First-principles data

With PW6B95-D3(BJ)//ωB97X-D3(BJ), we obtain for the vapor-phase conversion of SiBr₄ and SiCl₄ into SiBr₃Cl and SiBrCl₃ by exchange of ligands (remark: not checked against measurements) an activation enthalpy at 298 K (from separated reactants, singlet path) of 199.9 kJ/mol.

Calculations on the gas-phase protolysis BBr3 + CH3CH(CH3)OH → BBr2OCH(CH3)2 + HBr with CCSD(T)//ωB97X-D3(BJ) (remark: the same calculation in ωB97M-V missed its lab check on activation energies; its basis overbinds saddles with such heavy atoms, so the barrier is probably too low) yield an activation enthalpy at 298 K (from separated reactants, singlet path) of 2.9 kJ/mol.

Calculations on the gas-phase protolysis SiCl(CH3)3 + CH3SH → Si(CH3)3(SCH3) + HCl with PBE0-D3(BJ)//ωB97X-D3(BJ) (remark: the same calculation in ωB97M-V missed its lab check on activation energies) yield an activation enthalpy at 298 K (from separated reactants, singlet path) of 126.1 kJ/mol.

Calculations on the homogeneous gas-phase protolytic reaction between RuF₅ and H₂O₂ producing Ru(OOH)F₄ and HF with ωB97M-V//ωB97X-D3(BJ) (ωB97X-V for some structures) (remark: this method missed its lab check on activation energies) yield an activation enthalpy at 298 K (from separated reactants, quartet path) of -39.2 kJ/mol.

With ωB97M-V//ωB97X-D3(BJ), we obtain for the gas-phase protolysis Ru(MeCp)2 + N2H4 → Ru(NH2NH)(MeCp) + MeCpH (MeCpH: 1-methylcyclopentadiene) (remark: this method missed its lab check on activation energies; the saddle lies below the separated products; part of the path wasn't followed, so the barrier may be higher) an activation enthalpy at 298 K (from separated reactants, singlet path) of 198.8 kJ/mol.

With CCSD(T)//ωB97X-D3(BJ), we obtain for the vapor-phase conversion of TaHF₄ and SiH₄ into TaH₂F₃ and SiH₃F by exchange of ligands (remark: not checked against measurements; its basis overbinds saddles with such heavy atoms, so the barrier is probably too low) an activation enthalpy at 298 K (from separated reactants, singlet path) of 78.5 kJ/mol.

With PW6B95-D3(BJ)//ωB97X-D3(BJ), we obtain for the gas-phase protolysis SiH3N(CH3)2 + HN(CH3)2 → SiH2(N(CH3)2)2 + H2 (remark: the same calculation in ωB97M-V missed its lab check on activation energies) an activation enthalpy at 298 K (from separated reactants, singlet path) of 118.8 kJ/mol.

With r2SCAN-D4//ωB97X-D3(BJ), we obtain for the reaction Ti(CH₃CH(CH₃)O)4(g) + Si₂H₆(g) → Ti(CH₃CH(CH₃)O)3(SiH₃)(g) + SiH₃OCH(CH₃)₂(g) (remark: not checked against measurements) an activation enthalpy at 298 K (from separated reactants, singlet path) of 87.9 kJ/mol.